MS1 gives Ga2BiSb (space group Pmm2, No. 25) (remark: doubtful: it includes the strain energy of another functional's geometry) a total energy with respect to the P-4m2 configuration with 17% unlike-atom pairs of 1.273 meV per atom.